[r²SCAN] intermetallic NiPdAl (P4/nmm, No. 129): 400–700 nm absorption cross section per volume of a sphere in water in the small-particle limit = 19 μm²/μm³, 700–1350 nm absorption cross section per volume of a sphere in water in the small-particle limit = 7.5 μm²/μm³